- ScNbN$_{2}$ (No. 123): r²SCAN+rVV10 calculated band gap 0.00 eV
- Ba$_{6}$Al$_{2}$O$_{8}$(O$_{2}$) (No. 87): HSE calculated band gap 3.81 eV
- Zn5TeS4 (I-4m2): DD-r²SCANH with spin-orbit coupling calculated band gap 2.47 eV
- Sc6Mg2C (Fm-3m): r²SCAN calculated band gap 0.00 eV
- MgGeAs2 (I-42d): HSE calculated band gap 1.57 eV
- Y$_{4}$N$_{2}$Se$_{2}$S (No. 12): G0W0 with spin-orbit coupling calculated band gap 2.71 eV
- Ca2PN3 (Cmce): an optimally tuned hybrid calculated band gap 4.41 eV
- NaLaMgTeO6 (P21/m): r²SCAN+rVV10 calculated band gap 3.72 eV
- ordered K$_{1.5}$Na$_{0.5}$Se (No. 11): G0W0 with spin-orbit coupling calculated band gap 3.96 eV
- CdZn2S3 (Cmc21): DD-RSH-CAM with spin-orbit coupling calculated band gap 3.59 eV
- Sn$_{7}$Ge$_{16}$WO$_{48}$ (No. 5): HSE calculated band gap 1.04 eV
- Sr$_{5}$Ta$_{4}$O$_{15}$ (No. 164): HSE calculated band gap 4.57 eV [lab value: band gap = 4.75 eV (hexagonal, powder)]
- KCu$_{2}$TaSe$_{4}$ (No. 40): HSE calculated band gap 2.55 eV
- Sn$_{2}$O$_{3}$ (No. 148): r²SCAN calculated band gap 2.93 eV
- Zr3WN6 (Iba2): r²SCAN calculated band gap 1.75 eV
- Sn$_{3}$SbSe$_{6}$ (No. 11): HSE calculated band gap 0.00 eV
- Zr$_{7}$Ge(P$_{2}$O$_{7}$)$_{8}$ (No. 2): PBE0 calculated band gap 7.04 eV
- ScAsTe (No. 62): HSE calculated band gap 0.55 eV
- Sr$_{8}$V$_{6}$O$_{19}$ (No. 47): HSE calculated band gap 0.00 eV
- LuIn$_{7}$Al$_{24}$P$_{32}$ (No. 215): r²SCANh calculated band gap 2.48 eV
- double perovskite Sr$_{2}$InOsO$_{6}$: HSE calculated band gap 2.50 eV
- ordered BaGe$_{2.5}$Si$_{1.5}$O$_{9}$ (No. 174): DD-r²SCANH with spin-orbit coupling calculated band gap 7.32 eV
- Cs$_{4}$AuCl (No. 10): HSE calculated band gap 0.00 eV
- RaCa$_{2}$O$_{3}$ (No. 164): r²SCAN calculated band gap 2.77 eV
- SrYCl$_{5}$ (No. 15): DD-r²SCANH with spin-orbit coupling calculated band gap 6.67 eV
- BaLaH$_{5}$ (No. 109): r²SCAN calculated band gap 2.07 eV
- monoclinic NiWO$_{4}$: r²SCAN calculated band gap 2.17 eV [lab value: band gap = 2.97 eV (wolframite)]
- CaNbO$_{4}$ (No. 14): HSE calculated band gap 2.79 eV
- YPd$_{8}$Cu$_{4}$ (No. 139): r²SCAN calculated band gap 0.00 eV
- ScCl (No. 225), without spin polarization: r²SCAN calculated band gap 0.00 eV
- BaMg$_{2}$Ga$_{2}$N$_{4}$ (No. 83): r²SCAN+rVV10 calculated band gap 2.17 eV
- CdGeO3 ilmenite (R-3): optB86b-vdW calculated band gap 1.59 eV